Simulation summary

At the PBEsol+SOC level, PtPdIr2O8 (space group Immm) (remark: doubtful: it includes the strain energy of another functional's geometry) shows an enthalpy of mixing ΔH_mix from the Cmmm end members IrPdO4 and IrPtO4 of -4.331 meV per atom.